First-principles data

revPBE+D3(BJ) gives ilmenite-type magnesium metastannate (11-20) (slab thickness = 10.7 Å) a calculated lowest direct bandgap of 1.255 eV.